| Crystal | Symmetry | Case | Functional | Result | experiment |
|---|---|---|---|---|---|
| ScHfCo₂ | Fm-3m | - | r²SCAN | density 9.08 g/cm³; energy above competing phases 7 meV/atom; cohesive energy 5.34 eV/atom; states at Fermi level 0.36 per eV per atom | - |
| HfIr₃B₄ | P6₃/m | - | GGA-PBEsol | density 15.42 g/cm³; states at Fermi level 0.32 per eV per atom | - |
| CaRu₃B₂ | P6/mmm | - | r²SCAN | density 7.66 g/cm³; energy above competing phases 59 meV/atom; cohesive energy 5.84 eV/atom; states at Fermi level 0.68 per eV per atom | - |
| defect chalcopyrite zinc aluminum telluride | - | - | r²SCAN | density 4.81 g/cm³; energy above competing phases -15 meV/atom; cohesive energy 3.11 eV/atom | density = 4.95 g/cm³ (defect chalcopyrite (uncertain)) |
| Zr₂VAs₂ | P4/nmm | - | r2SCAN+rVV10 | density 7.14 g/cm³; energy above competing phases 40 meV/atom; cohesive energy 5.70 eV/atom; states at Fermi level 0.38 per eV per atom | - |
| La5Ni2Ir3 | Immm | - | r2SCAN+rVV10 | density 9.61 g/cm³; energy above competing phases 38 meV/atom; cohesive energy 5.93 eV/atom; states at Fermi level 0.57 per eV per atom | - |
| Ca₄Cu₃Si₃ | P2₁/m | - | r²SCAN | density 3.32 g/cm³; energy above competing phases 10 meV/atom; cohesive energy 3.82 eV/atom; states at Fermi level 0.29 per eV per atom | - |
| KIr₂B₂ | I4/mmm | - | r²SCAN | density 8.12 g/cm³; cohesive energy 5.83 eV/atom; states at Fermi level 0.24 per eV per atom | - |
| Li₃CuO₂ | Ibam | - | rev-vdW-DF2 | density 3.46 g/cm³; energy above competing phases 16 meV/atom | - |
| Ge₂OS | P-1 | - | vdW-DF3-opt2 | density 4.18 g/cm³ | - |
| YAc₃ | Pm-3m | - | GGA-PBE | density 7.67 g/cm³; cohesive energy 3.78 eV/atom; states at Fermi level 1.39 per eV per atom | - |
| NiAs-type titanium(II) selenide | - | - | GGA-PBE | density 6.11 g/cm³; energy above competing phases 49 meV/atom; cohesive energy 5.05 eV/atom; states at Fermi level 0.70 per eV per atom | - |
| ThZnPN | R-3m | - | r2SCAN+rVV10 | density 7.88 g/cm³; energy above competing phases -125 meV/atom; cohesive energy 5.47 eV/atom | - |
| K₄Ru₄Zn₂As₅ | I4/mmm | - | r2SCAN+rVV10 | density 5.56 g/cm³; cohesive energy 3.61 eV/atom; states at Fermi level 0.46 per eV per atom | - |
| CsLi3F4 | P-62c | - | r²SCAN | density 3.12 g/cm³; energy above competing phases 44 meV/atom; cohesive energy 4.17 eV/atom | - |
| Pd4S | P-421c | - | r²SCAN | density 10.21 g/cm³; energy above competing phases -2 meV/atom; cohesive energy 4.09 eV/atom; states at Fermi level 0.49 per eV per atom | density = 10.27 g/cm³ (single crystal, 298 K) |
| HfSn₂O₄ | P4₂/mbc | - | r²SCAN | density 6.62 g/cm³; cohesive energy 5.82 eV/atom | - |
| Ba3Sb2O3 | R-3 | - | r²SCAN | density 4.57 g/cm³; energy above competing phases 257 meV/atom; cohesive energy 4.33 eV/atom | - |
| KIr₃Ga₂ | P6/mmm | - | r²SCAN | density 11.84 g/cm³; cohesive energy 4.76 eV/atom; states at Fermi level 0.68 per eV per atom | - |
| LaNi | Cmcm | - | r2SCAN+rVV10 | density 7.37 g/cm³; cohesive energy 4.82 eV/atom; states at Fermi level 0.771 per eV per atom | - |
| AcRh₆GaGe₃ | Amm2 | - | r²SCAN | density 10.64 g/cm³; energy above competing phases 12 meV/atom; cohesive energy 5.33 eV/atom; states at Fermi level 0.38 per eV per atom | - |
| fluorite-type lanthanum dihydride | Fm-3m | - | GGA-PBE | density 5.16 g/cm³; energy above competing phases -15 meV/atom; cohesive energy 3.55 eV/atom; states at Fermi level 0.33 per eV per atom | density = 5.14 g/cm³ (fcc) |
| MgTl | R-3m | no spin | r²SCAN | density 7.50 g/cm³; cohesive energy 1.89 eV/atom; states at Fermi level 0.421 per eV per atom | - |
| stannic fluoride (SnF₄) | I4₁/amd | - | r2SCAN+rVV10 | density 5.59 g/cm³; cohesive energy 4.08 eV/atom | SnF4 (I4/mmm): cohesive energy = 3.69 eV per atom (heats of formation); SnF4 (tetragonal, I4/mmm): density = 4.78 g/cm³ (298 K) |